Calculated properties

Compound & Symmetry & System & Theory & Remark & Result \\
\hline
alpha-Al2O3 & R-3c & Mg on Al's site next to Y on Al's site, charge +2, spin 3/2, about C1 symmetry, nucleus: O with 3 Al at 1.87 to 2.02 Å, 4.75 Å from the atom with the most spin & r2SCAN on HSE06 geometries & - & oxygen-17 quadrupole coupling constant (QCC) -9.33 MHz; Voronoi atomic spin population ρ 0.567 electrons \\
amorphous Ga-Zn-O with Ga:Zn = 1:2 & - & H atom (neighbours Zn at 1.66 Å (which has 3 O), Zn at 1.71 Å (3 O); nearest O at 2.68 and 2.96 Å) at an O vacancy holding one H (charge +1; as H on metal; the missing O was bonded to 4 Zn; nearest metals Zn at 1.7 Å, Zn at 1.9 Å, Zn at 2.1 Å, Zn at 2.4 Å and Zn at 3.4 Å) & HSE06 on r2SCAN geometries & such values missed their lab check, which had only other elements; a learned potential made the glass & nuclear quadrupole coupling constant C_Q of ²H 0.053 MHz; quadrupolar asymmetry parameter η$_Q$ 0.72 \\
amorphous In-Zn-O with In:Zn = 5:1 & - & O atom (bonded to 3 In at 2.05 to 2.16 Å), pristine, quenched model 5 & HSE06 on r2SCAN geometries & such values missed their lab check; a learned potential made the glass & ¹⁷O quadrupole coupling C_Q (eQV_zz/h) 4.02 MHz \\
IrCl(CO)$_3$ adsorbed on Ir(111) with a precoverage of 5.8 CO nm⁻² & - & lateral cell area: 1.03 nm² & rev-vdW-DF2 & the layer rearranges into a higher form than its reference, and a lower one may exist & shortest bond between an Ir atom of the adsorbate and an Ir atom of the surface 2.75 Å; smallest bond length between C of the adsorbate and Ir of the surface 2.02 Å; smallest bond length between Cl of the adsorbate and Ir of the surface 2.45 Å; longest intra-adsorbate Ir-C bond length 2.03 Å; longest intra-adsorbate C-O bond length 1.19 Å; Ir–Cl bond length in the adsorbate 2.51 Å \\
GaN(0001), with H on three in four of the top Ga atoms & - & recoil ejection of GaH from the surface, 9.915 eV of recoil energy imparted along the outward normal to the entire GaH moiety, attached via 3 Ga–N bonds with its Ga lying 1.55 Å beneath the topmost atom, 1.05 nm² simulation cell, 0 K, single run & r2SCAN molecular dynamics & - & vertical displacement of GaH at 10.3 fs 0.520 Å; vertical displacement of GaH at 22.3 fs 1.05 Å; vertical displacement of GaH at 35.8 fs 1.51 Å; vertical displacement of GaH at 58.3 fs 2.00 Å; vertical displacement of GaH at 97.3 fs 2.51 Å \\
Ni/Co(0001) (single adatom, 3% biaxial tensile strain) & - & - & RPBE & the same calculation in r2SCAN+rVV10 missed its lab check on metal adatoms & E$_{ad}$, free-atom reference (negative for exothermic adsorption) -3.329 eV \\
otherwise H-covered 4H-SiC(0001) with bilayer steps & - & reaction CH3Cl(g) → CH3* + Cl* (dissociative adsorption) at two neighbouring atoms of a step's edge (bare C and bare C), 2.62 nm² cell & rev-vdW-DF2//r2SCAN+rVV10 & r2SCAN+rVV10 missed its lab check on barriers; a higher saddle may lie on the way; a spin crossing wasn't calculated & activation energy from the adsorbed state 0.98 eV; ΔE‡ measured from the infinitely separated reactants 0.71 eV; reverse reaction barrier 3.54 eV; maximum uphill energy along the reaction pathway, from any state to any later one 0.98 eV \\
exchange reaction InCl$_3$(g) + SiF$_4$(g) → InCl$_2$F(g) + SiClF$_3$(g) & - & - & PW6B95-D3(BJ)//ωB97X-D3(BJ) & not checked against measurements & molar reaction enthalpy Δ$_r$H at T = 298 K 110.6 kJ/mol \\
rhombohedral lithium niobate (LiNbO$_3$) & #161 & LiNbO$_3$ structure, under uniaxial compressive stress along [0001] & r2SCAN & past the first instability in r2SCAN & ΔV/V$_0$ at a compressive strain of 16% -8.2 % \\
amorphous In-Zn-O with In:Zn = 1:1 & - & Zn atom (with a share of the trapped electrons; neighbours O at 1.98, 2.02 and 2.10 Å; nearest metal In at 2.72 Å; 4.08 Å from the defect) at interstitial H (charge -1; as a hydroxyl; nearest metals Zn at 2.5 Å, Zn at 2.6 Å, Zn at 2.7 Å, In at 2.9 Å and Zn at 3.2 Å) & HSE06 on r2SCAN geometries & such values missed their lab check; a learned potential made the glass; it may ionize in a larger cell; metals trap two of the electrons, and in HSE06 such forms are almost never as stable as charge +1 & C_Q (e²qQ/h) of ⁶⁷Zn 16.4 MHz; quadrupolar asymmetry parameter η$_Q$ 0.24 \\
zinc substituting for indium together with added hydrogen near the amorphous HfO$_2$/amorphous In$_2$O$_3$ interface & - & in the amorphous In$_2$O$_3$, 3.1 Å away from interface 1 & HSE06 & one site in one model; includes a wider rearrangement of the stack; not checked against measurements & binding energy (positive if bound) relative to interstitial H 4.9 Å into the amorphous In$_2$O$_3$, Fermi level at the VBM of amorphous In$_2$O$_3$ -0.31 eV; E$_b$(H) referenced to H interstitial 4.9 Å inside a-In$_2$O$_3$, bound > 0, E$_F$ = midgap of a-In$_2$O$_3$ 0.26 eV \\
H$_2$O* dissociation to OH* + H* on CO/Mo(110) with 12.5 CO species/nm² & - & lateral cell area: 1.12 nm² & rev-vdW-DF2 & this method missed its lab check on clean surfaces' barriers; any barrier to entering the layer is left out & transition-state level on the energy profile, with the gas-phase reactant as zero 0.17 eV \\
polar orthorhombic (Pca21) ZrO2 with La on 6.25% of the cation sites and Ta on 6.25% of the cation sites & - & clamped to the polar phase's (001) plane at -2% biaxial strain, in its own lowest orientation, one quasi-random Zr28La2Ta2O64 cell & r2SCAN+rVV10 & - & cell volume divided by the number of cation sites 34.39 Å³; mean biaxial stress (tension positive) -1.1 GPa \\
V2N & P-31m & Cr on V's site & PBEsol on r2SCAN geometries & not checked against measurements & heat of solution of chromium (references: bulk Cr and bulk V) 0.91 eV \\
H-decorated O vacancy near the interface of amorphous HfO$_2$ on amorphous SiO$_2$ & - & in the amorphous HfO$_2$, 2.7 Å away from interface 1 & HISS & one site in one model; a metastable level in HSE06; the passivant doesn't stay bonded at the defect; a nearby site is lower; a lower state of another sort isn't counted; the same calculation in HSE06 missed its lab check & thermodynamic charge-state transition energy (+3/+2) measured from the valence band top of amorphous HfO$_2$ 4.48 eV \\
β-Si$_3$N$_4$(0001) (NH$_2$: 6.0 nm⁻², NH: 6.0 nm⁻²) & - & band of the Si-N stretch of NH2 bonded to Si (mixed with the motion of the slab's own bonds; the higher in wavenumber of 2 such; 2 modes per cell) at the reacting site before the step N-H* + N-Hf(NH2)3* → (N)2Hf(NH2)2* + NH3 (earlier: HfCl4 binds at N-H and loses Cl as HCl, then NH3 replaces the grafted group's Cl with NH2, releasing HCl (three times)), A$_{cell}$ = 1.5 nm² & r2SCAN+rVV10 & such values missed their lab check in r2SCAN+rVV10; less sure, as it couples to atoms that were held & intensity-weighted ⟨ν̃_harm⟩ 859 cm-1 \\